Calculated properties

crystal  symmetry  system  theory  remark  result
wurtzite GaN  P63mc  Cd on Ga's site next to a vacancy of Ga, net spin 1 μB at charge +1 and 0 μB at charge 0  HISS  the same atoms are lower as another defect; such values missed their lab check  relaxation energy (charge +1, from the geometry of charge 0) 0.72 eV; Huang Rhys factor (charge +1, from the geometry of charge 0) 18; effective phonon energy (charge +1, along the +1/0 configuration coordinate) 36 meV; relaxation energy (charge 0, from the geometry of charge +1) 0.76 eV; Huang Rhys factor (charge 0, from the geometry of charge +1) 18; effective phonon energy (charge 0, along the +1/0 configuration coordinate) 38 meV
aqueous-phase scission of the hafnium–oxygen bond in Hf(OH)<sub>3</sub>-OHf(OH)<sub>3</sub> (a molecular model for HfO<sub>2</sub>) by H<sub>3</sub>PO<sub>4</sub>  -  without additional explicit water molecules, etchant 1 mol L⁻¹, route in which the metal binds the incoming group first  r²SCAN-D4/SMD//B3LYP-D4  this method missed its lab check; the change with temperature is unreliable; the metal has fewer neighbors than in many solids, so may react far more easily than its film; the metal may hold too few waters; ωB97M-V's barriers on metals are below measured ones; forms with a further bridge, which can be much lower, were left out  log10 of the Eyring rate per bond in s⁻¹ (80 °C, 1 mol/L of etchant) 3.5; log10 of the Eyring rate per bond in s⁻¹ (160 °C, 1 mol/L of etchant) 5.1
amorphous mixed oxide of indium, gallium and zinc in the atomic proportions 5:1:3  -  In atom (with a share of the trapped electrons; neighbours O at 2.13, 2.17, 2.31 and 2.51 Å; nearest metal In at 2.84 Å; 1.59 Å from the defect) at an O vacancy holding one H (charge -1; as H on metal; the missing O was bonded to 2 In and 2 Zn; nearest metals In at 1.6 Å, In at 2.0 Å, Zn at 2.1 Å, Zn at 3.2 Å and Zn at 3.5 Å)  HSE06 ΔSCF on r²SCAN geometries  not checked against measurements; a learned potential made the glass; metals trap two of the electrons, and in HSE06 such forms are almost never as stable as charge +1; without the cell's charged background, about 0.2 eV higher per unit of positive charge  core-level In 3d binding-energy shift (relative to its element's mean in the defect-free film) 0.01 eV
the aqueous cleavage of the Zn-O bond of Zn(OH)(H2O)2-OIn(OH)2(H2O) (a cluster model of an oxide of In, Ga, Zn or Sn, such as IGZO or ITO) by HCl  -  3 further explicit waters, etchant at 1 mol/L, its parts already together, a path on which the metal first binds the new group  r²SCAN-D4/SMD//B3LYP-D4  this method missed its lab check; the metal has fewer neighbors than in many solids, so may react far more easily than its film; the metal may hold too few waters; ωB97M-V's barriers on metals are below measured ones; forms with a further bridge, which can be much lower, were left out  Gibbs energy barrier at 25 °C (largest rise from the reactants or any minimum reached first) 42.4 kJ/mol; log10 of the Eyring rate per bond in s⁻¹ (25 °C, 1 mol/L of preassociated etchant) 5.4
splitting of adsorbed Si<sub>2</sub>Cl<sub>6</sub> into adsorbed SiCl<sub>2</sub>SiCl<sub>3</sub> and one chlorine adatom on Si-terminated Mo<sub>3</sub>Si(110) with silicon predeposited at an areal density of 8.9 atoms/nm²  -  1.35 nm² surface supercell  optB88-vdW//rev-vdW-DF2  the same calculation in rev-vdW-DF2 missed its lab check on clean surfaces' barriers; the saddle is mainly another motion than the bond's breaking; it binds differently on the clean surface; the clean surface's value is doubtful  energy of the transition state less that on the clean surface, both relative to the gas 0.45 eV
Al,V-codoped polar orthorhombic HfO<sub>2</sub> (Pca2₁) with 6.25% Al and 6.25% V on the cation sites  -  σ = 0, Hf<sub>28</sub>Al<sub>2</sub>V<sub>2</sub>O<sub>64</sub> SQS (one configuration), homogeneous P reversal through Pbcm, O anions traversing the metal planes  HSE06 on r²SCAN+rVV10 geometries  not checked against measurements  switching barrier 171.6 meV per formula unit
symmetric (112)[1-10] tilt GB in CuAl<sub>2</sub> (θ phase) decorated with N interstitials  -  solute coverage 1.21 atoms/nm²  PBEsol + Landauer transport  the same calculation in r2SCAN missed its lab check on pure metals' clean boundaries; may include another fault beside the boundary; a lower structure may exist; may not be converged  specific resistance added to the clean boundary's 0.142 fΩ m²; specific resistance 0.658 fΩ m²; mean electron reflection probability 40.3 %; Landauer conductance per area 0.6132 ×10¹⁵ S/m²
wurtzite-structure Al<sub>0.67</sub>Sc<sub>0.33</sub>N containing 8.33 at.% zinc and 8.33 at.% silicon relative to total cations  -  unstressed, one Al<sub>24</sub>Sc<sub>16</sub>Si<sub>4</sub>Zn<sub>4</sub>N<sub>48</sub> SQS, uniform polarity inversion across the flat-layer hexagonal state  r²SCAN+rVV10  -  mean travel of the anions relative to the cations 1.071 Å; effective charge of an anion over its travel -3.02 e
As dangling bond (back-bonded to two Ga and one Al) near the Al<sub>2</sub>O<sub>3</sub>/As-terminated GaAs(001) interface  -  1.0 Å into the GaAs from interface 2, the lower As-terminated (001) face of GaAs against Al2O3, total charge 0, reaction: As-H + H′2 → As-H′ + HH′  HISS  one path at one site in one model; not checked against measurements  energy of the initial state relative to the neutral passivated site alone and H2 in the gas 0.30 eV; energy of the final state relative to the neutral passivated site alone and H2 in the gas 0.11 eV
a-InZnO (In:Zn = 1:1)  -  O atom (bonded to 2 In and 2 Zn; 2.91 Å from the defect) at an O vacancy (charge 0; the missing O was bonded to 2 In and 2 Zn; nearest metals Zn at 1.7 Å, In at 1.8 Å, In at 2.1 Å, Zn at 2.3 Å and Zn at 3.0 Å)  HSE06 on r²SCAN geometries  such values missed their lab check; a learned potential made the glass  quadrupole coupling C_Q of ¹⁷O 3.62 MHz
V_Si plus added H close to the interface between Si<sub>3</sub>N<sub>4</sub> and Si(001)  -  Si side of interface 1, d = 1.2 Å  HSE  one site in one model; one charge is only metastable; this method missed its lab check  transition level above valence band of Si (-2/-3) 2.56 eV
diamond (carbon)  -  vacancy next to a substitutional tin atom, charge -1, spin 1/2, about C2h symmetry, nucleus: Sn with 6 C at 2.08 to 2.09 Å, part of the defect, 2.09 Å from the atom with the most spin  HSE  the isotropic part lacks core polarization  isotropic ¹¹⁹Sn hyperfine coupling a 996 MHz; axial ¹¹⁹Sn hyperfine coupling b (A∥ = a + 2b) -17.2 MHz
sapphire (alumina)  -  vanadium dopant on an aluminum site, q = +2, defect density 1×10²⁰ cm⁻³, without phonon-carrier scattering  r²SCAN + T-matrix and Boltzmann transport  this method missed its lab check on dopants that give free carriers; the defect's scattering is probably a little low  mean phonon-defect scattering rate from the force-constant change alone (2 THz) 0.40 ns⁻¹; mean phonon-defect scattering rate from the force-constant change alone (3 THz) 2.2 ns⁻¹; mean phonon-defect scattering rate from the force-constant change alone (4 THz) 8.4 ns⁻¹; mean phonon-defect scattering rate from the force-constant change alone (6 THz) 94 ns⁻¹; mean phonon-defect scattering rate from the force-constant change alone (8 THz) 120 ns⁻¹; mean phonon-defect scattering rate from the force-constant change alone (12 THz) 130 ns⁻¹
amorphous InGaZnO<sub>4</sub> surface at a coverage of 6.9 OH per nm²  -  C atom (in C4H13HfN2O; bonded to 3 H and N; one of 4 alike) of the adsorbed product of the step O-Hf(NMe2)3* + H2O → O-Hf(NMe2)2(OH)* + HNMe2 (earlier: Hf(NMe2)4 binds at O-H and loses NMe2 as HNMe2), at a coverage of 0.86/nm²  PBEsol ΔSCF on r²SCAN+rVV10 geometries  not checked against measurements; one small patch, and a learned potential made the glass; the surface is metastable, as it has a lower form; the product may have lower forms  core-level C 1s binding-energy shift (relative to C bonded to 3 H and N in gaseous Hf(NMe2)4, a mean over 8 such atoms) -0.39 eV
NbSi2  P6222  free-standing 1.62 nm thick (10-10) film, 23 atomic layers, both faces Si-terminated and cut 0.66 Å above the next Si layer, 300 K, current along [1-210], by projection on atomic spheres  r²SCAN  -  share of the ballistic conductance (layer 1 from the top, Si) 4.8 %; share of the ballistic conductance (layer 2 from the top, Si) 0.9 %; share of the ballistic conductance (layer 3 from the top, Nb) 17.6 %; share of the ballistic conductance (layer 4 from the top, Si) 1.1 %; share of the ballistic conductance (layer 5 from the top, Si) 0.9 %; share of the ballistic conductance (layer 6 from the top, Nb) 6.0 %
interstitial O near the interface of SiO2 on 4H-SiC(11-20)  -  1.0 Å into the amorphous SiO2 from interface 2, bonded to 2 Si at charge +2, bonded to 2 Si at charge -2  HSE  one site in one model; includes a wider rearrangement of the stack; the defect moves or rebonds away from this site; its depth differs with its charge; this method missed its lab check; includes rebonding  vertical level above valence band of 4H-SiC (charge +1 to +2) 0.42 eV; relaxation energy after the vertical transition (charge +1 to +2) 1.52 eV; mass-weighted displacement ΔQ between the charge states (+2/+1) 8.7 amu^½ Å
alpha-quartz silica  -  iridium dopant on a silicon site, charge -2, spin 1/2, about C1 symmetry, nucleus: Si with 4 O at 1.58 to 1.65 Å, 2.96 Å from the atom with the most spin  DD-PBE0 on HSE06 geometries  -  net spin on the atom (in its Voronoi cell) -0.003 electrons
pristine Ir(111)  -  Co atom (in C2CoNO3; bonded to 2 C and N, and to 2 Ir of the surface) of reacted Co(CO)3(NO) (split into C2CoNO3 (on Ir) and CO (on Ir)), at a coverage of 0.98/nm²  r²SCAN on r²SCAN+rVV10 geometries  other products may be lower  Bader charge of Co (ground state) 0.59 e; Bader charge of Co (with the core hole, counting its charge) 0.41 e; adsorbate's gain of Bader electrons with the core hole (which overstates the charge transfer) 0.98
reaction Ru(acac)2(CO)2* → Ru(CH3C(O)CC(CH3)O)(acac)(CO)2* + H* on Al-terminated RuAl(100) precovered with 2.5 CH3 per nm²  -  1.61 nm² cell, acac: acetylacetonate  rev-vdW-DF2  this method missed its lab check on clean surfaces' barriers; the barrier may be far too high, as the path may not begin at the reactant's lowest pose; any barrier to entering the layer is left out  energy of the transition state relative to the gas-phase reactant -2.97 eV
bare monoclinic HfO2(-111)  -  I atom (bonded to 2 Hf of the surface) of reacted SiI4 (split into I3Si (on Hf and O) and I (on Hf)), coverage 0.76 per nm²  r²SCAN+rVV10  other products may be lower  shortest bond length I-Hf (to the surface) 2.94 Å; longest bond length I-Hf (to the surface) 3.51 Å; height above the adsorbate-free surface's top heavy atom 1.4 Å
a-GaZnO (Ga:Zn = 1:1)  -  Ga atom (bonded to 4 O; 2.93 Å from the defect) at an O vacancy holding two H (charge +2; as one H on metal and a hydroxyl; the missing O was bonded to 2 Ga and 1 Zn; nearest metals Ga at 1.7 Å, Ga at 1.9 Å, Zn at 2.3 Å, Zn at 2.7 Å and Ga at 3.4 Å)  LAK on r²SCAN geometries  such values missed their lab check; a learned potential made the glass  quadrupole coupling C_Q of ⁷¹Ga 20.3 MHz
the aqueous reaction HF + Zn(OH)(SeH)(H2O)2 → ZnF(OH)(H2O)2 + SeH2  -  undissociated molecules at 1 mol/L in pure water, no explicit solvent  r²SCAN-D4/SMD//B3LYP-D4  checked against only a few measurements; the continuum hydrates HF too weakly  Gibbs energy of reaction at 25 °C 9.6 kJ/mol
an O vacancy near the interface of Al-doped HfO2/SiO2 on Si(001)  -  0.2 Å into the amorphous HfO2 from interface 3, the second interface of SiO2 with HfO2, total charge +1, reaction: H in the O vacancy → the vacancy + H on a nearby anion  HSE  one path at one site in one model; an end point may not be fully relaxed; more than one step, with one saddle converged; the path dips below its end; the products have a lower arrangement; not checked against measurements  reverse barrier 0.46 eV
wurtzite-structure AlN containing 4.17 at.% zinc and 4.17 at.% germanium relative to total cations  -  zero pressure, single Al<sub>44</sub>Zn<sub>2</sub>Ge<sub>2</sub>N<sub>48</sub> SQS realization, lowest switching path found with all atoms free to move independently, 48 f.u.  HSE06 on r²SCAN+rVV10 geometries  -  calculated band gap (at the transition state) 4.73 eV
the reactant complex of the gas-phase reaction MoH2Cp2 + C6H5OH → MoH2(OC6H5)Cp + CpH  -  singlet; second reactant: a molecular model of a phenolic hydroxyl; surface modeled: an oxidised carbon mask, or a resist  ωB97X-D3(BJ)  -  entropy at 298 K and 1 bar relative to the separated reactants -157.4 J/(mol K); total Hirshfeld charge on the first reactant's atoms 0.09 e
c-CeO<sub>2</sub>(111) (fluorite, Fm-3m, free-standing slab, 6 cation layers)  -  1×2 cell with bare faces: 2 Gd substituted for Ce, 1 V_O, 102 Å² cell, dopant layer = 2nd cation layer from the surface  PBEsol on r²SCAN+rVV10 geometries  not checked against measurements  solution energy (taking up bixbyite Gd2O3 and giving off fluorite CeO2) 0.130 eV per Gd; change on doping in the vacuum-level step (face near the dopants minus far face) -0.38 eV
amorphous In-Ga-Zn oxide (In:Ga:Zn = 2:1:1)  -  O atom (bonded to 1 In and 2 Zn; 3.85 Å from the defect) at an O vacancy (charge 0; the missing O was bonded to 3 In and 1 Zn; nearest metals Zn at 1.5 Å, In at 2.1 Å, In at 2.1 Å, In at 2.6 Å and In at 3.5 Å)  LAK on r²SCAN geometries  such values missed their lab check; a learned potential made the glass; it may ionize in a larger cell  quadrupole coupling C_Q of ¹⁷O 2.94 MHz
SiO<sub>2</sub>/GaN stack with interfaces on the polar GaN faces  -  added F atom (bonded to 1 Ga at 1.77 Å; 1.0 Å into the amorphous SiO2 from the interface at the Ga face (0001) of GaN) at an O vacancy with added 2 F (charge 0; 0.9 Å into the amorphous SiO2 from the interface at the Ga face (0001) of GaN) in a stack  HSE06 ΔSCF  atoms' shifts narrowly missed their lab check; one small model of the interface  core-level F 1s binding energy (from the valence band maximum of GaN, calibrated to one measured line) 681.54 eV
Si vacancy near the relaxed Si<sub>0.5</sub>Ge<sub>0.5</sub>(001)/SiO<sub>2</sub> interface  -  8.9 Å into Si<sub>0.5</sub>Ge<sub>0.5</sub> from interface 2, local environment 2 Ge + 2 Si  HSE  one site in one model  net spin moment (charge state -4) 0.00 μB; shortest distance across the vacancy, Si-Ge (charge state -4) 2.86 Å
bare Co(0001)  -  C atom (bonded to 2 H and C, and to 2 Co of the surface; one of 2 alike) of intact adsorbed C2H4, coverage 1.19 per nm²  RPBE ΔSCF on r²SCAN+rVV10 geometries  -  core-level C 1s binding energy (from the Fermi level, calibrated to one measured line) 284.16 eV
Mo(110) covered by a half-monolayer O adlayer in threefold hollows, (2×1) periodicity  -  one impact of a neutral 50 eV Ar atom, incident at 55° from the normal, on a line that passes 1.28 Å from O 1.1 Å above the top and 1.56 Å from Mo at the top, slab at 0 K, at the moment of the greatest force on the projectile  r²SCAN+rVV10 on r²SCAN geometries  not checked against measurements; one trajectory, not a mean  potential energy (relative to the slab at rest and the projectile far away) 11.61 eV
ordered In<sub>0.125</sub>Al<sub>0.875</sub>N  Cm, monoclinic  niobium dopant on an aluminum site, chemically ordered alloy, 4b site, 4 N neighbors, mean bond length 1.90 Å  HSE  -  distance from the Nb atom to its nearest neighbour, N (charge +2) 1.92 Å; displacement of the Nb atom from the lattice site (charge +2) 0.05 Å; distance from the Nb atom to its nearest neighbour, N (charge +1) 1.97 Å; displacement of the Nb atom from the lattice site (charge +1) 0.13 Å; distance from the Nb atom to its nearest neighbour, N (charge 0) 2.07 Å; displacement of the Nb atom from the lattice site (charge 0) 0.25 Å